With r2SCAN on r2SCAN+rVV10 geometries, we obtain for an O atom (in C4FeO4; bonded to C; one of 2 alike) of the adsorbed product of the step Fe(CO)5 → Fe(CO)4* + CO on OH-terminated m-HfO2(-111) (terminal OH: 2.3 nm⁻², bridging OH: 2.3 nm⁻²) (surface coverage 0.76 nm⁻²) (remark: the product may have lower forms) a ground-state partial charge on O from Bader analysis of -1.14 e.
Calculations on the Cd_Si defect in cubic Mo3Si (space group Pm-3n) with PBEsol on r2SCAN geometries (remark: not checked against measurements) yield a defect formation energy of dissolved Cd, chemical potentials fixed by bulk Cd and bulk Si of 2.71 eV.
With r2SCAN+rVV10, we obtain for layered hexagonal (held flat) AlN with Li on 2.08% of the cation sites and Ti on 4.17% of the cation sites (stress-free, one quasi-random Al45Ti2LiN48 cell) an ECN of Al of 4.7, an average bond length lav of Al of 1.945 Å, an ECN of Ti of 4.7, an average bond length lav of Ti of 1.970 Å, an ECN of Li of 4.8 and an average bond length lav of Li of 2.068 Å.
With G0W0@ωB97X-D3(BJ)//ωB97X-D3(BJ), we obtain for gaseous Rh(C5Me5)(CO)2 (name: dicarbonyl(pentamethylcyclopentadienyl)rhodium) (remark: not checked against measurements) a binding energy of occupied level 19, counted from the highest, with levels of like energy grouped of 15.6 eV, a binding energy of occupied level 20, counted from the highest, with levels of like energy grouped of 15.8 eV, a binding energy of occupied level 21, counted from the highest, with levels of like energy grouped of 17.1 eV, a binding energy of occupied level 22, counted from the highest, with levels of like energy grouped of 18.2 eV, a binding energy of occupied level 23, counted from the highest, with levels of like energy grouped of 18.4 eV and a binding energy of occupied level 24, counted from the highest, with levels of like energy grouped of 20.3 eV.
Calculations on an unsupported 8-cation-layer (101) slab cleaved from ferroelectric o-Hf0.5Zr0.5O2 (Pca21) ([001] polar axis, layer-by-layer Hf/Zr ordering, peroxide-type O adsorption on both faces (1 added O per face per 37 Å²)) with r2SCAN+rVV10 (remark: not checked against measurements; it may have no barrier to the lower form; only metastable) yield a Δd_7,8/d_bulk (cation layers counted from the positive-polarization face) of -11.4 %.
With r2SCAN+rVV10 with HSE06 band edges, we obtain for the Ag_i defect in gamma-InSe (space group R3m) (remark: a lower state may be missing) a highest stable defect charge state of 1 e and a lowest thermodynamically stable charge state of 0.00 e.
Calculations on Rh_Si in CoSi(100) (Co/Si-terminated, site depth 4.4 Å) with BEEF-vdW on rescaled rev-vdW-DF2 geometries (remark: the same calculation in rev-vdW-DF2 missed its lab check on pure metals; the clean slab may be magnetic) yield a Rh-for-Si substitution energy vs. solid rhodium and silicon of 2.19 eV.
Calculations on a free-standing (0001) film of 7 cation layers cut from α (corundum, R-3c) Al2O3 (indexed on a 4.8 × 4.8 × 13.0 Å cell, 2×2 cell, bare, doped with 1 Ga for Al per 78 Å² cell, dopants in the outermost cation layer) with r2SCAN+rVV10 (remark: not checked against measurements) yield a solution energy (taking up β-Ga2O3 and giving off corundum) of -0.383 eV per Ga and an E_vac offset change vs. undoped film (dopant-side face − far face) of -0.02 eV.
Calculations on a surface Si atom (bonded to 3 C, and to C and Zn of the adsorbate; 0.1 Å below the adsorbate-free surface's top heavy atom) beside reacted ZnEt2 (split into C2H5Zn (on C and Si) and C2H5 (on Si)) on clean (11-20) surface of the 4H polytype of SiC (surface coverage 0.93 nm⁻²) with r2SCAN ΔSCF on r2SCAN+rVV10 geometries (remark: its lab check passed, but had no case like this; other products may be lower) yield an EB(Si 2p3/2) (adsorbate-free surface E_vac = 0, calibrated to one experimental line) of 105.55 eV, a Si 2p3/2 core-level shift with respect to the substrate line of 0.02 eV, a ΔBE_initial(Si 2p3/2) vs. substrate peak of -0.05 eV and a Si 2p3/2 final-state shift vs. the substrate line of 0.07 eV.
With DD-PBE0 on r2SCAN geometries, we obtain for an additional Y atom in organosilicate glass (SiCOH) containing one CH3 group for every three Si (charge q = +2, EF − E_VBM = Eg/2, mean of the per-cell minimum-energy sites) (remark: not checked against measurements; the glass is a bond-switching model) a solution energy relative to an isolated Y atom of -4.42 eV.
Calculations on hexagonal TaSi2 (space group P6222) (C40-type, sheared along [01-10] on the (0001) plane, remaining stresses relaxed to zero) with RPBE yield a true (Cauchy) shear stress when sheared by 1.4% of 1.86 GPa, a true (Cauchy) shear stress when sheared by 3.5% of 4.62 GPa, a true (Cauchy) shear stress when sheared by 7% of 9.05 GPa, a true (Cauchy) shear stress when sheared by 10.5% of 13.1 GPa, a true (Cauchy) shear stress when sheared by 14% of 16.4 GPa and a true (Cauchy) shear stress when sheared by 17.5% of 18.7 GPa.
With HSE06 on r2SCAN geometries, we obtain for an In atom (bonded to 6 O; to 5 O without the defect; 3.78 Å from the defect) at an O vacancy (charge +2; the missing O was bonded to 2 In and 1 Zn; nearest metals In at 2.3 Å, Zn at 2.4 Å, In at 2.6 Å, Zn at 2.9 Å and In at 3.1 Å) in In-Ga-Zn oxide (amorphous, 4:1:1 metal atomic ratio) (remark: such values missed their lab check, which had only other elements; a learned potential made the glass) a ¹¹⁵In NQCC (C_Q) of -244 MHz.
With rev-vdW-DF2, we obtain for the band of the Si-N stretch of NH2 bonded to Si (mixed with the motion of the slab's own bonds; 9 modes per cell) on (0001) surface of β-Si3N4 bearing 6.0 NH2 and 6.0 NH per square nanometer (cell covering 1.5 square nanometres) (remark: not checked against measurements) an infrared intensity I⊥ (per cell, field perpendicular to the surface plane) of 170 km/mol.
Calculations on (111) cleavage through a layer of substitutional Nb on Rh sites in cubic Rh (space group Fm-3m) (Nb areal density 4.0 nm⁻², i.e. 1 per 4 in-plane primitive cells, uncharged cell, interlayer spacing 2.19 Å at the cut) with r2SCAN+rVV10 on r2SCAN geometries (remark: the same calculation in r2SCAN missed its lab check; r2SCAN probably overstates the clean faces' magnetism) yield a change in relaxed ideal work of fracture per Nb atom (energy at the new surface minus that in the bulk, negative if embrittling) of 0.31 eV and a relative change in relaxed work of separation with respect to the pure crystal of 3.7 %.
With HSE06 on r2SCAN geometries, we obtain for an O atom (bonded to 1 In and 2 Zn; 2.81 Å from the defect) at interstitial H (charge -1; as a hydroxyl; nearest metals Zn at 2.2 Å, In at 2.4 Å, In at 2.6 Å, Zn at 2.7 Å and Zn at 2.8 Å) in In-Ga-Zn oxide (amorphous, 2:1:3 metal atomic ratio) (remark: such values missed their lab check; a learned potential made the glass; it may ionize in a larger cell; metals trap two of the electrons, and in HSE06 such forms are almost never as stable as charge +1) a ¹⁷O NMR quadrupolar coupling parameter C_Q of 4.19 MHz.
With r2SCAN+rVV10, we obtain for a free-standing (100) film of 6 cation layers cut from polar orthorhombic (Pca21) HfO2 (polar axis c, 1×2 cell, bare, doped with 2 Dy for Hf and 1 O vacancy per 51 Å² cell, dopants in the second cation layer) (remark: not checked against measurements) a doping energy per Dy atom, bixbyite Dy2O3 source and m-HfO2 sink of 0.481 eV per Dy and an E_vac offset change vs. undoped film (dopant-side face − far face) of -0.06 eV.